DFT (r2SCAN) gives Rh2ScTe2Yb in P-4m2, No. 115 (ε_biax = -1% in the (001) plane) a direction-averaged in-plane stress σ_ip (positive for tension) of -1.922 GPa. DFT (r2SCAN) gives La2NbO8Ta in C2, No. 5 (ε_biax = -2.25% in the (100) plane) a direction-averaged in-plane stress σ_ip (positive for tension) of -4.433 GPa. DFT (r2SCAN) predicts that Hf2N4Zr3 in P-3m1, No. 164 (ε_biax = +3% in the (0001) plane) has a direction-averaged in-plane stress σ_ip (positive for tension) of 11.84 GPa. DFT (PBEsol) predicts that thallium(I) telluride in P-3m1, No. 164 ((0001) biaxial strain, ε_∥ = +4.5%, ε_⊥ = 0) (remark: doubtful: it relaxed to a cell whose proportions differ from the given one's by over 8%) has a direction-averaged in-plane stress σ_ip (positive for tension) of 2.182 GPa. DFT (PBEsol) gives manganese mononitride in I4/mmm, No. 139 ((001) biaxial strain, ε_∥ = +2%, ε_⊥ = 0) a direction-averaged in-plane stress σ_ip (positive for tension) of 10.14 GPa. DFT (PBEsol) predicts that AgCoCu4Sn2 in Pmm2, No. 25 (ε_biax = +1% in the (010) plane) has a direction-averaged in-plane stress σ_ip (positive for tension) of 1.995 GPa. DFT (r2SCAN) predicts that Co3MoSi4 in R3, No. 146 (ε_biax = +3% in the (10-10) plane) has a direction-averaged in-plane stress σ_ip (positive for tension) of 9.842 GPa. DFT (PBEsol) predicts that half-Heusler NiSbY (ε_biax = +0.8% in the (001) plane) (remark: doubtful) has a direction-averaged in-plane stress σ_ip (positive for tension) of 1.799 GPa. DFT (PBEsol) predicts that Ba4Ge3O12Sn in P1, No. 1 (ε_biax = -2% in the (001) plane) has a direction-averaged in-plane stress σ_ip (positive for tension) of -2.282 GPa. DFT (PBEsol) predicts that hafnium silicon selenide in P4/nmm, No. 129 (ε_biax = +2% in the (100) plane) has a direction-averaged in-plane stress σ_ip (positive for tension) of 4.056 GPa. r2SCAN+rVV10+SOC gives WO3 in Pbcn (-3% biaxial strain in the (001) plane, other dimensions held) a direction-averaged in-plane stress σ_ip (positive for tension) of -5.422 GPa. hybrid DFT (HSE06) gives BCaNPd in P4/nmm, No. 129 ((110) biaxial strain, ε_∥ = +3%, ε_⊥ = 0) a direction-averaged in-plane stress σ_ip (positive for tension) of 7.608 GPa. DFT (PBEsol) gives GaAlBi2 in Pmm2 (+3% biaxial strain in the (001) plane, other dimensions held) a direction-averaged in-plane stress σ_ip (positive for tension) of 2.507 GPa. HISS predicts that Sb2InSn in P4/mmm (-1% biaxial strain in the (001) plane) has a direction-averaged in-plane stress σ_ip (positive for tension) of -1.782 GPa. hybrid DFT (HSE06) gives Co2FeNi2 in R3m, No. 160 (ε_biax = -1.5% in the (0001) plane) (remark: doubtful) a direction-averaged in-plane stress σ_ip (positive for tension) of -6.727 GPa. DFT (PBEsol) predicts that Cu4Ti3 in I4/mmm, No. 139 ((001) biaxial strain, ε_∥ = +2.4%, ε_⊥ = 0) (remark: doubtful) has a direction-averaged in-plane stress σ_ip (positive for tension) of 7.371 GPa.